## SrCu<sub>2</sub>O<sub>3</sub> (Cmmm, No. 65)
r2SCANh results
band gap calculated with the r2SCANh hybrid functional: 2.31 eV
minimum direct gap minus fundamental gap from r2SCANh: 0.48 eV

## Sc<sub>2</sub>Re<sub>3</sub>Fe (P6<sub>3</sub>/mmc, No. 194)
r²SCAN results
magnetic moment per atom: 0.00 μ_B/atom